First-principles data

At the ωB97X-D3(BJ) level, the transition structure for Ru(NH2)2Cl2(CO)2 formation from RuCl2(CO)2 and N2H4 by gas-phase oxidative addition (step 2 of 2 along the singlet reaction coordinate) (remark: spin-contaminated) shows a scissile N–N bond distance of 2.05 angstrom, a Mayer bond index of the scissile N–N bond of 0.48, a Ru-N distance, shorter of the reaction's new bonds of 1.94 angstrom, a Mayer bond order (MBO) of the shorter Ru–N bond made in the reaction of 0.88, a Ru–N distance for the longer bond formed in the reaction of 2.13 angstrom and a Ru–N bond order (Mayer) for the longer of the bonds formed in the reaction of 0.54.
According to ωB97X-D3(BJ), the transition state of the gas-phase oxidative addition TaHCp2 + N2H4 → TaH(NH2)2Cp2 (elementary step 1/2, S = 1 spin surface) has a scissile N–N bond distance of 1.44 angstrom, a Mayer bond index of the scissile N–N bond of 0.97, a Ta-N distance, shorter of the reaction's new bonds of 2.23 angstrom, a Mayer bond order (MBO) of the shorter Ta–N bond made in the reaction of 0.49, a Ta–N distance for the longer bond formed in the reaction of 2.58 angstrom and a Ta–N bond order (Mayer) for the longer of the bonds formed in the reaction of 0.16.